PBE0-D3(BJ)//ωB97X-D3(BJ) predicts that gaseous ZrMeCl3 (name: trichloro(methyl)zirconium) (remark: not checked against measurements) has a vertical ionization energy of 10.43 eV, an adiabatic ionization energy of 9.52 eV, a vertical electron affinity of 0.67 eV, an adiabatic electron affinity of 1.18 eV and an anion vertical detachment energy of 1.82 eV.
r2SCAN-D4//ωB97X-D3(BJ) predicts that gaseous InH2(NiPr2) (name: (diisopropylamido)dihydridoindium) (remark: not checked against measurements) has a vertical ionization energy of 7.35 eV, an adiabatic ionization energy of 6.76 eV, an adiabatic electron affinity of 0.57 eV and an anion vertical detachment energy of 1.20 eV.